{"compound": "Rb2NbCl6", "space_group": "Fm-3m", "system": "neutral He interstitial, 36-atom cell", "method": "r²SCAN", "density of states within about 0.4 eV of the Fermi level [states/eV per atom]": 0.785}